Computed values

PtNi6Zn2 (space group C2/m), (100) surface, 11.3 Å film
functional: r2SCAN
calculated band gap: 0.00 eV

Tl2GeF6 (thallium hexafluorogermanate) (space group P-3m1), (11-20) surface plane, d_slab = 8.7 Å
functional: HSE06
calculated band gap: 5.88 eV

ordered Mg1.5Zn0.5AgF5 (space group Cm)
functional: mBJ
calculated band gap: 4.64 eV

CuAgZnBr4 (space group P222)
functional: GFN1-xTB (tight binding)
remark: doubtful: it relaxed to a cell whose proportions differ from the given one's by over 8%
calculated band gap: 2.84 eV

La3ZnIn2 (space group P-3m1)
functional: SCAN+rVV10
calculated band gap: 0.00 eV

Rb2NaMnO4(010) surface (space group P21/m), d_slab = 11.9 Å
functional: HSE06
calculated band gap: 3.36 eV

L21 ZrNi2Ga(110) surface, d_slab = 4.3 Å
functional: HSE06
calculated band gap: 0.00 eV
lab value: bulk ZrNi2Ga (L2_1 Heusler, Fm-3m): band gap = 0 eV (a metal, no gap)

Pb4CdS5(100) surface (space group Immm), d_slab = 4.1 Å
functional: HSE06
remark: doubtful: the cells may differ in a second way, such as a distortion that only some of them made, so their differences needn't come from the stated change
calculated band gap: 2.45 eV